Q: What does DFT-PBEsol give for AgCu5 (P4/mmm) (at 20 GPa)?
A: The density of states N(E) averaged over approximately E<sub>F</sub> ± 0.2 eV is 0.279 states/eV per atom.